VFe3As4 (Pm)
functional: DFT-r2SCAN
maximum ρλ over the transport axes: 144 ×10⁻¹⁶ Ω m²
degree of transport spin polarisation: -5 %

TiNb3Ga2C2 (P3m1)
functional: DFT-r2SCAN
CIE L*: 74
color coordinate a*: 1
b*: -3
chroma in the CIE L*a*b* colour space: 3

Fr2MnF6 (Fm-3m)
functional: r2SCAN+U
magnitude of the Mn spin magnetic moment with spin-orbit coupling: 2.50 μB
total spin magnetization with SOC: 3.00 μB per formula unit

Ba3Sr2LaTe6 (C2/m)
functional: r2SCAN+rVV10
shear modulus G: 21.7 GPa
elastic modulus: 54.8 GPa
Poisson's ratio (μ): 0.26
volumetric mass density: 5.29 g/cm3
bulk modulus (K): 38.1 GPa
universal anisotropy index A^U: 1.8

β-PaH3 (Pm-3n)
functional: DFT-r2SCAN
Pa 6d partial density of states at the Fermi level per eV per Pa atom: 0.54
Pa 5f partial density of states at the Fermi level per eV per Pa atom: 2.48
H 1s partial density of states at the Fermi level per eV per H atom: 0.013

Y2VRu3 (P63/mmc), 99Ru Mössbauer spectrum
functional: DFT-r2SCAN
Ru IS vs. Ru metal: 0.11 mm/s
Ru quadrupole interaction eQV_zz: 1.02 mm/s
EFG Vzz (Ru): 13.1 ×10²¹ V/m²
quadrupole asymmetry parameter for ruthenium: 0.06

KErO2 (R-3m)
functional: DFT-r2SCAN
shear modulus G: 58.7 GPa
elastic modulus: 146 GPa
Poisson's ratio (μ): 0.24
volumetric mass density: 6.36 g/cm3
bulk modulus (K): 92.9 GPa
universal anisotropy index A^U: 0.70
observed: density 6.25 g/cm³ (α-NaFeO2 type, X-ray density)

Hf4Mn7Ge6 (Im-3m)
functional: DFT-r2SCAN
n(Ge 4p) per atom summed over filled states: 3.2
occupied Ge 4p band center relative to the Fermi level: -3.61 eV